Simulation summary

We ran r²SCAN on AlBN2 [P-4m2] (+0.75% biaxial strain in the (110) plane) and found that its V/N is 8.1 Å³ per atom. When 2H-silicon carbide [P63mc, hexagonal] (+1.2% [11-20]/[1-100] shear strain) is calculated with r²SCAN, the average distance from each atom to its closest neighbor is 1.878 angstrom, the shortest Si–neighbor distance in the first coordination shell is 1.878 angstrom and the distance from silicon to the furthest atom in its first coordination sphere is 1.897 angstrom. When Ti3Mn2Fe [P4/mmm, tetragonal] is calculated with GGA-PBEsol, the near-Fermi-level density of states (DOS, window half-width ≈ 0.4 eV) is 0.912 states/eV per atom, the spin polarisation in the vicinity of the Fermi level is -27.97 % and the highest spin magnetic moment among all atomic sites is 0.700 Bohr magnetons. We ran HSE on L12 NiPt3 [Pm-3m] (remark: doubtful: the run may have ended in a false, metastable or unconverged electronic or spin state; without LO-TO splitting) and found that its top zone-centre optical mode is 201 cm-1. We ran r²SCAN on IrCuAl2 [P4/mmm, tetragonal] (remark: doubtful: it includes the strain energy of another functional's geometry) and found that its formation energy per atom is -0.65 eV per atom. When antifluorite dimagnesium carbide (biaxially strained by +1.5% in the (001) plane) is calculated with r²SCAN (remark: without LO-TO splitting), the top zone-centre optical mode is 392 cm-1. We ran vdW-DF3-opt2 on AuGaTe2 [I-42d, tetragonal] and found that its computed bandgap is 0.00 eV. When CaSnO3 [R-3] (+2% biaxial strain in the (0001) plane, other dimensions held) is calculated with HSE06+BSE, the refractive index n at 589 nm with electron-hole interaction is 2.047. When RhPtZnIn [Pmmm] is calculated with HSE (remark: without LO-TO splitting), the top zone-centre optical mode is 221 cm-1. When SrV2PdS8 [P-3, trigonal] is calculated with HSE, the computed lowest direct band-gap energy E_dir is 1.312 eV and the hole effective mass m_h* harmonically averaged over directions is 0.938 mₑ. When ZnCdSn2P3As [P1, triclinic] is calculated with HSE, the electron effective mass is 0.08 mₑ. We ran rVV10 on GeSSe [P21/m, monoclinic] and found that its bulk modulus B is 38 GPa.